{"compound": "thiophene adsorbed on bare θ-TaN(0001), ending in Ta", "system": "associative (non-dissociative) adsorption at 1.12 nm⁻²", "method": "r2SCAN+rVV10", "remark": "the surface is metastable, as it has a lower form; at best metastable, as a reacted form is lower in r2SCAN+rVV10", "shortest S-Ta bond length between adsorbate and surface [Å]": 2.48, "shortest C-Ta bond length between adsorbate and surface [Å]": 2.14, "largest adsorption-induced change in C-C bond length [Å]": 0.155, "maximum change in S–C bond length upon adsorption [Å]": 0.137, "maximum change in C–H bond length upon adsorption [Å]": 0.013}